Computed values

diamond-cubic Ge in Fd-3m, no. 227, In–S defect pair (In<sub>Ge</sub>–S<sub>Ge</sub>), at the measured lattice, charge 0, spin 1/2, about C3v symmetry, nucleus: Ge with 4 Ge at 2.45 to 2.46 Å, 3.92 Å from the atom with the most spin, mean of 6 alike by r2SCAN on HSE06 geometries (remark: the cell is far too small for this state; sensitive to the k-mesh; rough, as it's sensitive to the k-mesh; the isotropic part lacks core polarization) -> a<sub>iso</sub>(⁷³Ge) -20.1 MHz, b(⁷³Ge) (hyperfine tensor with A∥ = a + 2b) -0.56 MHz
tetragonal GeO<sub>2</sub>, Os dopant on a Ge site, charge +1, spin 3/2, about D2h symmetry, nucleus: Ge with 6 O at 1.87 to 1.95 Å, 3.48 Å from the atom with the most spin, mean of 4 alike by r2SCAN on HSE06 geometries (remark: the ground state is unsure; the isotropic part lacks core polarization) -> a<sub>iso</sub>(⁷³Ge) -1.39 MHz, b(⁷³Ge) (hyperfine tensor with A∥ = a + 2b) -0.14 MHz
zinc-blende SiGe, Pt dopant on a Si site, an ordered alloy, charge +1, spin 1/2, about C3v symmetry, nucleus: Ge with 4 Si at 2.40 Å, 6.01 Å from the atom with the most spin, mean of 3 alike by HSE06 hybrid DFT (remark: sensitive to the k-mesh; the isotropic part lacks core polarization) -> a<sub>iso</sub>(⁷³Ge) -7.03 MHz, b(⁷³Ge) (hyperfine tensor with A∥ = a + 2b) -1.77 MHz